Simulation summary

W<sub>3</sub>Co<sub>20</sub>B<sub>6</sub> (Fm-3m, #225) | DFT (r2SCAN) | nearest-neighbour bond length d(Co–B): 2.08 Å | nearest-neighbour bond length d(W–Co): 2.39 Å
Zr<sub>7</sub>Co<sub>2</sub>Pt<sub>2</sub> (Imm2, #44) | DFT (r2SCAN) | nearest-neighbour bond length d(Zr–Co): 2.51 Å | nearest-neighbour bond length d(Zr–Pt): 2.73 Å
C14H14N12O6Zn (P-1) | r²SCAN+rVV10 | nearest-neighbour bond length d(O–H): 0.98 Å | nearest-neighbour bond length d(C–H): 1.08 Å | nearest-neighbour bond length d(C–O): 1.25 Å | nearest-neighbour spacing d(N–N): 1.30 Å | nearest-neighbour bond length d(C–N): 1.33 Å | nearest-neighbour bond length d(Zn–O): 2.07 Å
C<sub>10</sub>H<sub>13</sub>ClN<sub>4</sub>O<sub>5</sub>S<sub>2</sub> (P-1, #2) | r²SCAN+rVV10 | nearest-neighbour bond length d(C–Cl): 1.72 Å
FeNi<sub>2</sub>Pt<sub>9</sub> (P4/mmm, #123) | DFT (r2SCAN) | nearest-neighbour bond length d(Ni–Pt): 2.70 Å | nearest-neighbour bond length d(Fe–Pt): 2.73 Å | nearest-neighbour spacing d(Pt–Pt): 2.73 Å
LaRuSn<sub>2</sub> (Cmcm, #63) | DFT (r2SCAN) | nearest-neighbour bond length d(Ru–Sn): 2.55 Å | nearest-neighbour bond length d(La–Sn): 3.45 Å
KTaSi<sub>3</sub>O<sub>9</sub> (P-6c2, #188) | DFT (r2SCAN) | nearest-neighbour bond length d(Si–O): 1.61 Å | nearest-neighbour bond length d(Ta–O): 1.97 Å | nearest-neighbour bond length d(K–O): 2.88 Å
Na2PaS3 (C2/m) | DFT (r2SCAN) | nearest-neighbour bond length d(Pa–S): 2.74 Å | nearest-neighbour bond length d(Na–S): 2.83 Å
Tl2CeSb2Se6 (C2/m) | r²SCAN+rVV10 | nearest-neighbour bond length d(Ce–Se): 2.86 Å | nearest-neighbour bond length d(Sb–Se): 2.86 Å | nearest-neighbour bond length d(Tl–Se): 3.24 Å
Bi2Po2Se (R-3m) | r²SCAN+rVV10 | nearest-neighbour bond length d(Bi–Se): 3.10 Å | nearest-neighbour bond length d(Bi–Po): 3.12 Å
Zr<sub>2</sub>Mn<sub>2</sub>C<sub>3</sub> (C2/m, #12) | DFT (r2SCAN) | nearest-neighbour bond length d(Mn–C): 1.99 Å | nearest-neighbour bond length d(Zr–C): 2.25 Å
Pu<sub>3</sub>Pd<sub>4</sub> (R-3, #148) | DFT (r2SCAN) | nearest-neighbour spacing d(Pd–Pd): 2.86 Å | nearest-neighbour bond length d(Pu–Pd): 2.89 Å
C<sub>10</sub>H<sub>18</sub>MnN<sub>4</sub>O<sub>10</sub> (C2/m, #12) | r²SCAN+U+rVV10 | nearest-neighbour bond length d(H–O): 0.98 Å | nearest-neighbour bond length d(H–C): 1.08 Å | nearest-neighbour bond length d(C–O): 1.24 Å | nearest-neighbour bond length d(N–C): 1.33 Å | nearest-neighbour spacing d(C–C): 1.38 Å | nearest-neighbour bond length d(Mn–O): 2.19 Å
Zr<sub>5</sub>In (Cmmm, #65) | DFT (r2SCAN) | nearest-neighbour bond length d(Zr–In): 3.15 Å | nearest-neighbour spacing d(Zr–Zr): 3.15 Å
YRhAs (P2<sub>1</sub>/m, #11) | DFT (r2SCAN) | nearest-neighbour bond length d(Rh–As): 2.50 Å | nearest-neighbour bond length d(Y–As): 2.85 Å
TiMnRuGa (F-43m, #216) | DFT (r2SCAN) | nearest-neighbour bond length d(Mn–Ga): 2.63 Å | nearest-neighbour bond length d(Ti–Mn): 2.63 Å | nearest-neighbour bond length d(Ti–Ru): 2.63 Å
MgAu5In4 (P1) | DFT (r2SCAN) | nearest-neighbour bond length d(Mg–Au): 2.74 Å | nearest-neighbour bond length d(Au–In): 2.80 Å | nearest-neighbour spacing d(Au–Au): 2.81 Å
K<sub>3</sub>AcPu<sub>2</sub>O<sub>9</sub> (P3m1, #156) | DFT (r2SCAN) | nearest-neighbour bond length d(Pu–O): 1.98 Å | nearest-neighbour bond length d(Ac–O): 2.40 Å | nearest-neighbour bond length d(K–O): 2.99 Å
Sc2Nb3Si4 (P21/c) | DFT (r2SCAN) | nearest-neighbour spacing d(Si–Si): 2.42 Å | nearest-neighbour bond length d(Nb–Si): 2.56 Å | nearest-neighbour bond length d(Sc–Si): 2.73 Å
rubidium copper trichloride (RbCuCl<sub>3</sub>) (Pbcn, #60) | r²SCAN+rVV10 | nearest-neighbour bond length d(Cu–Cl): 2.29 Å | nearest-neighbour bond length d(Rb–Cl): 3.35 Å
NaTl<sub>2</sub>NbSe<sub>4</sub> (I-4, #82) | r²SCAN+rVV10 | nearest-neighbour bond length d(Nb–Se): 2.40 Å | nearest-neighbour bond length d(Na–Se): 2.85 Å | nearest-neighbour bond length d(Tl–Se): 3.14 Å
ZrPdZnAl (F-43m, #216) | DFT (r2SCAN) | nearest-neighbour bond length d(Pd–Al): 2.77 Å | nearest-neighbour bond length d(Zr–Zn): 2.77 Å
BaPdSi<sub>2</sub> (Pmmn, #59) | DFT (r2SCAN) | nearest-neighbour bond length d(Pd–Si): 2.48 Å | nearest-neighbour bond length d(Ba–Si): 3.35 Å
Ba<sub>2</sub>NiZn<sub>6</sub> (P-3m1, #164) | DFT (r2SCAN) | nearest-neighbour bond length d(Ni–Zn): 2.41 Å | nearest-neighbour bond length d(Ba–Zn): 3.40 Å